Calculated properties

| Compound | Space group | Theory | Cr 3d orbital occupancy per atom | E_F-referenced center of mass of the occupied Cr 3d partial DOS [eV] | Fe 3d orbital occupancy per atom | E_F-referenced center of mass of the occupied Fe 3d partial DOS [eV] | Zn 3d orbital occupancy per atom | E_F-referenced center of mass of the occupied Zn 3d partial DOS [eV] |
|---|---|---|---|---|---|---|---|---|
| CrFeZn₂ | P4mm | r2SCAN meta-GGA | 5.2 | -2.17 | 6.8 | -2.72 | 10 | -7.81 |